First-principles data

methylated amorphous SiO2 (a model of SiOCH), with 2.8 Si-CH3 and 1.4 OH per nm², inhibitor layer of butyl(dimethylamino)dimethylsilane (bound by SiMe2(nBu)(NMe2) + H* → SiC6H15* + C2H7N), 1.45 nm² cell
functional: rev-vdW-DF2//r²SCAN+rVV10
remark: r2SCAN+rVV10 missed its lab check on layers' densities and losses; another form might fill its gaps; one patch of a glass that a learned potential made; the slab may have a lower form
areal density at saturation (limit: no sites left, or further molecules bound more than 0.5 eV less strongly than the first): 0.7 molecules per nm²